Calculated properties

1. Al₃Fe₄Nb in #123: r²SCAN + SOC MCA constant -0.089 MJ/m³, magnetic anisotropy energy (MAE) -0.014 meV per magnetic atom
2. Fe₅WV₆ in #71: r²SCAN + SOC W orbital magnetic moment (spin quantization axis along c) -0.015 Bohr magnetons, orbital moment μL of W for b-axis magnetisation -0.014 Bohr magnetons
3. Al₄GaIr in #141: r²SCAN electric field gradient Vzz at Ir 0.40 ×10²¹ V/m², electric field gradient asymmetry η at the iridium nucleus 0.00, Ir quadrupolar coupling constant CQ (absolute value) 7.81 MHz, maximum iridium nuclear quadrupole resonance (NQR) frequency 3.90 MHz
4. IrNi₃La₂ in #166: r²SCAN electric field gradient Vzz at La 0.95 ×10²¹ V/m², La quadrupolar coupling constant CQ (absolute value) 4.75 MHz, maximum lanthanum nuclear quadrupole resonance (NQR) frequency 1.02 MHz
5. Cr2AmF12 in P-1: r²SCAN+U+rVV10 shifted to the HSE06 gap n at 589 nm 1.38
6. Au₂IrY₃ in #123, 197Au Mössbauer spectrum: r²SCAN QS(Au) 0.04 mm/s, electric field gradient Vzz at Au 0.39 ×10²¹ V/m², electric field gradient asymmetry η at the gold nucleus 0.00
7. CrSr₂O₄ in #64: r²SCAN+U E_form -2.8 eV/atom
8. MnZnN in #160: r²SCAN + SOC mL(Mn) with the spin axis along [1 0.50 −0.66] -0.004 Bohr magnetons, orbital moment μL of Mn for b-axis magnetisation 0.001 Bohr magnetons
9. Cu₂Pd₃Fe in #65: r²SCAN + SOC MCA constant 0.15 MJ/m³, magnetic anisotropy energy (MAE) 0.076 meV per magnetic atom, magnetic anisotropy field HK 0.65 T, magnetic hardness parameter κ 0.74, theoretical maximum energy product 68 kJ/m³
10. Ti₂BaO₅ in #62, Pm_Ba, under the most favorable growth conditions for the defect: r²SCAN with HSE06 band edges (remark: further charges may be stable) E_f(q = +1, EF = E_VBM) -3.18 eV, E_f(q = 0, EF = E_VBM) 0.85 eV
11. TaGdNaKO₅ in #129: r²SCAN + SOC MCA constant -0.22 MJ/m³, magnetic anisotropy energy (MAE) -0.18 meV per magnetic atom
12. GaCo₃Mg₂ in #194: r²SCAN + SOC Ga orbital magnetic moment (spin quantization axis along c) 0.002 Bohr magnetons, orbital moment of Ga for a-axis magnetisation -0.004 Bohr magnetons
13. pyrite FeS₂, structure from r2SCAN relaxation: G0W0 and the Wannier-Mott model, for the lowest exciton, which may be dark or indirect (remark: with the binding by the Wannier–Mott model) theoretical opt. band gap 0.99 eV
14. Sr2CuRuO6 in I4/m: r²SCAN magnetic transition temperature (MFA) 110 K, Curie–Weiss temperature 43 K, total magnon bandwidth W_mag 79 meV
15. ZnIr₂Ba in #166: r²SCAN Ir quadrupolar coupling constant CQ (absolute value) 309 MHz, maximum iridium nuclear quadrupole resonance (NQR) frequency 154 MHz
16. SrAu2Bi4 in Cmmm, 197Au Mössbauer spectrum: r²SCAN+rVV10 QS(Au) -1.53 mm/s, electric field gradient Vzz at Au -14.4 ×10²¹ V/m², electric field gradient asymmetry η at the gold nucleus 0.02
17. Zr2TaAu in Pmmm, 197Au Mössbauer spectrum: r²SCAN QS(Au) -2.60 mm/s, electric field gradient Vzz at Au -23.4 ×10²¹ V/m², electric field gradient asymmetry η at the gold nucleus 0.54
18. CuRh₂Mn in #123: r²SCAN + SOC Mn orbital magnetic moment (spin quantization axis along c) 0.020 Bohr magnetons, Rh orbital magnetic moment (spin quantization axis along c) 0.004 Bohr magnetons, Cu orbital magnetic moment (spin quantization axis along c) 0.008 Bohr magnetons, orbital moment of Mn for a-axis magnetisation 0.028 Bohr magnetons, orbital moment of Rh for a-axis magnetisation 0.005 Bohr magnetons
19. Al₂FeSe₃S in #1: r²SCAN r.m.s. amplitude of vibration of selenium parallel to the a axis at 298 K 0.103 Å, rms vibrational amplitude of Se in the b direction at 298 K 0.103 Å, √⟨u_c²⟩ of Se at 298 K 0.107 Å, r.m.s. amplitude of vibration of sulfur parallel to the a axis at 298 K 0.109 Å, rms vibrational amplitude of S in the b direction at 298 K 0.101 Å, √⟨u_c²⟩ of S at 298 K 0.099 Å
20. Pd₉MnHf₂ in #123: r²SCAN + SOC MCA constant -0.17 MJ/m³, magnetic anisotropy energy (MAE) -0.20 meV per magnetic atom
21. Pt₉MnY₂ in #123: r²SCAN + SOC MCA constant -0.77 MJ/m³, magnetic anisotropy energy (MAE) -0.95 meV per magnetic atom
22. AuNdAs₂ in #62, 197Au Mössbauer spectrum: r²SCAN QS(Au) 1.19 mm/s, electric field gradient Vzz at Au 11.2 ×10²¹ V/m², electric field gradient asymmetry η at the gold nucleus 0.00
23. BiTeO4 in Cc, electrons: HSE06 + SOC max. power factor/τ (Seebeck magnitude ≥ 100 μV/K, T = 300 K) 12 ×10¹⁰ W/(m K² s)
24. MnYBaSe₄ in #2: r²SCAN+rVV10 shifted to the HSE06 gap n at 589 nm 2.26
25. AuLaSrSe₂S in #63, Va_S: DD-RSH-CAM (remark: further charges may be stable) trap level Et − Ev (2+/0) 0.66 eV, trap depth Ec − Et (2+/0) 1.68 eV, trap level Et − Ev (0/2-) 2.20 eV, trap depth Ec − Et (0/2-) 0.14 eV
26. Zn₃Cu₃Pt₂ in #47: r²SCAN electric field gradient Vzz at Pt 6.39 ×10²¹ V/m², electric field gradient asymmetry η at the platinum nucleus 0.95
27. Ir₆RuCo in #123: r²SCAN + SOC MCA constant 2.22 MJ/m³, magnetic anisotropy energy (MAE) 1.5 meV per magnetic atom
28. antiperovskite K₃OI, Va_O: r²SCAN+rVV10 with HSE06 band edges (remark: further charges may be stable) trap level Et − Ev (2+/+) 0.69 eV, trap depth Ec − Et (+/0) 0.21 eV
29. La2Ni7 in R-3m: r²SCAN + SOC MCA constant 0.040 MJ/m³, magnetic anisotropy energy (MAE) 0.0094 meV per magnetic atom
30. BaPt2Au4 in I4/mmm, 197Au Mössbauer spectrum: r²SCAN QS(Au) 2.76 mm/s, electric field gradient Vzz at Au 22.6 ×10²¹ V/m², electric field gradient asymmetry η at the gold nucleus 0.98
31. monoclinic TaRbO₃, Mo_Ta, Wyckoff 4i, x = 0.26, y = 0, z = 0.7, growth conditions giving the defect its lowest formation energy: r²SCAN with HSE06 band edges E_f(q = 0, EF = E_VBM) 0.71 eV
32. double perovskite ScSr₂SbO₆ in #14, Va_Sc: HSE trap level Et − Ev (3+/+) 0.87 eV, trap level Et − Ev (+/0) 1.28 eV, trap depth Ec − Et (+/0) 4.43 eV